Computed values

crystal & symmetry & case & theory & remark & IP [eV] & measured \\
\hline
2H-WSSe & P6_3mc & free-standing 2D crystal, 4 layers & r2SCAN+D3(BJ) & doubtful & 5.81 & - \\
(100)-oriented tetragonal BaTeS2 surface & P-42_1m & 7.2 Å film & HSE06@PBE & - & 6.00 & - \\
diamond cubic Si & Fd-3m & (111) surface, 15.7 Å film, hydrogen-capped & HSE06 & - & 5.13 & - \\
(110)-oriented cubic Cs2SiF6 surface & Fm-3m & 9.4 Å film & PBE & - & 7.61 & - \\
(11-20)-oriented trigonal MgCdSSe surface & P3m1 & 8.3 Å film & PBE+D3(BJ) & - & 6.23 & - \\
(110)-oriented zinc-blende Sn0.5Ge0.5 surface & - & 4.4 Å film, hydrogen-capped & AM05 & - & 4.82 & - \\
(11-20)-oriented rhombohedral strontium lead fluoride SrPbF4 surface & R-3m & 6.2 Å film & HSE06@PBE & - & 6.86 & - \\
(100)-oriented tetragonal ordered Hf0.5Ti0.5O2 surface & I-4m2 & 3.9 Å film & PBE & - & 7.21 & - \\
(110)-oriented tetragonal ordered Si0.5Ge0.5O2 surface & I4_1md & 4.3 Å film & r2SCAN & - & 9.10 & - \\
As2Te3 & - & free-standing 2D crystal & optB86b-vdW & - & 4.94 & - \\
Cd2Hg2ZnS5 & Imm2 & (100) surface, 6.1 Å film & revPBE+D3 & - & 5.54 & - \\
wurtzite ZnS & P63mc & (11-20) surface, 7.7 Å film & vdW-DF2 & - & 6.55 & ZnS (phase not stated): ionisation energy 7.5 eV (photothreshold) \\